Calculated properties

| Compound | Case | Method | Remark | Result |
|---|---|---|---|---|
| the reaction Rh(MeCp)(chd)* → Rh(cyclo[CH2CHCHCHCHCH])(MeCp)* + H* on Rh(100) | chd: 1,3-cyclohexadiene | optB88-vdW//rev-vdW-DF2 | this method puts whole depositions too far uphill; an adsorbed state has a lower form, perhaps behind a barrier; a bond is so stretched that an adsorbate may be little more than its pieces | energy of reaction with all species adsorbed separately -2.95 eV |
| an N vacancy near the interface of Si3N4 on the polar faces of GaN | 1.4 Å into the amorphous Si3N4 from interface 2, the N face, (000-1), of GaN against Si3N4 | HSE06 | one site in one model; a metastable level; this method missed its lab check | Et − Ev (0/-1), GaN 2.20 eV |